Os on Ru's site in RuSi in Pm-3m was studied in PBEsol on r2SCAN geometries (remark: not checked against measurements), where its Os impurity formation energy, referenced to bulk Os and bulk Ru equals 0.62 eV.
Within optB86b-vdW on r2SCAN geometries, a substitutional Be dopant in W in Im-3m (remark: not checked against measurements) is found to have an E_sol(Be) vs. bulk Be of 1.06 eV.
Sn_i in amorphous Ta2O5 (q = +4, EF = Eg/2 above the VBM, average of the lowest-energy sites of all cells) was studied in PBEsol on r2SCAN geometries (remark: not checked against measurements; a learned potential made the glass), where its incorporation energy with respect to bulk Sn equals -0.44 eV and its dissolution energy with respect to a free Sn atom equals -4.01 eV.
Within RPBE on rescaled r2SCAN geometries, F trapped at a vacancy of Nb in NbB2 in P6/mmm (F (1 B neighbours), off-lattice host B, energy incl. vacancy formation, μ_F referenced to F2 gas, μ_Nb to pure Nb) (remark: not checked against measurements; the real crystal is probably full of vacancies, unlike this ideal one) is found to have a solution energy without ZPE correction of 1.78 eV and a solution energy E_sol with r²SCAN ZPE of 1.84 eV.
Within RPBE on r2SCAN geometries, a Sc dopant on a Ti site in TiC in Fm-3m (remark: not checked against measurements) is found to have a Sc impurity formation energy, referenced to bulk Sc and bulk Ti of 1.28 eV.
Within RPBE on r2SCAN geometries, Ni on Ta's site in TaN in P-62m (the lowest of the inequivalent sites, rich limits set by the pure elements or spontaneous vacancies, ignoring other compounds) (remark: not checked against measurements; may not be converged with the cell's size) is found to have a Ni impurity formation energy in the Ta-rich limit, referenced to bulk Ni of 3.10 eV and a Ni impurity formation energy in the N-rich limit, referenced to bulk Ni of 1.13 eV.
Within RPBE on r2SCAN geometries, Y on Si's site in Ti5Si3 in P63/mcm (rich limits set by the pure elements or spontaneous vacancies, ignoring other compounds) (remark: not checked against measurements) is found to have an Y impurity formation energy in the Ti-rich limit, referenced to bulk Y of 3.24 eV and an Y impurity formation energy in the Si-rich limit, referenced to bulk Y of 5.24 eV.
Mo_i in amorphous TiSi2O6 (charge state q = 0, lowest-energy site per supercell, averaged over supercells) was studied in HSE06 on r2SCAN geometries (remark: not checked against measurements; a learned potential made the glass; charge or spin leaves the guest in some cells; an electronic state is unsure), where its dissolution energy with respect to a free Mo atom equals -2.52 eV.